Calculated properties

[RPBE] HfWNbN3 in Imm2, at 16 GPa: DOS near EF (about ±0.2 eV) = 0.372 states/eV per atom